Simulation summary

compound	symmetry	case	method	result	measured
NbW2S6	Cm	sheet, 1 layer	PBE+D3(BJ)	cleavage energy 0.60 J/m2	-
tetragonal thallium indium ditelluride	#140	-	PBE	calculated energy band gap 0.58 eV	band gap = 0.86 eV (indirect)